Simulation summary

otherwise clean AlN(10-10), reaction Al(CH3)2* → AlCH3* + CH3* (decomposition of an adsorbed fragment; the group's CH3 moves to a surface Al atom that is three or more bonds from its site, and its Al atom bonds to a surface N atom that is two bonds from its site) at two bonded surface atoms (Al-H and N-Al(CH3)2), 1.23 nm² cell | rev-vdW-DF2//r2SCAN+rVV10 (remark: r2SCAN+rVV10 missed its lab check on barriers) | reaction barrier 0.14 eV | reverse activation barrier Ea,r 0.46 eV
bare Pt(111), ordered monolayer of the thiol C12H23F3S (R-SH → RS* + ½ H2, R = 12,12,12-trifluorododecyl) | BEEF-vdW on rev-vdW-DF2 geometries (remark: not checked against measurements; a small difference, which magnifies errors) | reaction energy ΔEr per molecule inserted into the monolayer (from 3.75 to 4.28 molecules/nm², negative if downhill) -1.3 eV | reaction energy ΔEr per molecule inserted into the monolayer (from 4.28 to 5.00 molecules/nm², negative if downhill) 0.2 eV